With HSE06-D3(BJ)//r²SCAN+rVV10, we obtain for the etch step (*O)3Si(OH) + HF(g) + HF(g) → (*O)2SiF(OH) + *OH + HF(g) (HF breaking the Si-O back bond, with a second HF as the proton's relay) on α-quartz SiO2(10-10) with a vicinal silanol density of 7.6 nm⁻² (simulation cell of 1.31 nm²) (remark: not checked against measurements; a better way to the gas may need less) a desorption energy of the gaseous product of 0.71 eV.